DFT results

- trigonal HfGe2 (space group P3212), Sc-on-Hf substitution, substitution level 1/9: HSE12 N(E) within ~0.4 eV of EF 0.294 states/eV per atom
- cubic antiperovskite SnBa3N: BLYP N(E) within ~0.4 eV of EF 1.191 states/eV per atom
- tetragonal SnZnTi2 (space group P4/mmm): HSEsol N(E) within ~0.4 eV of EF 0.519 states/eV per atom
- cubic IrTa7 (space group Pm-3), neutral Ta vacancy (12-fold site), periodic cell with 32 atoms: r2SCAN+SOC N(E) within ~0.4 eV of EF 0.784 states/eV per atom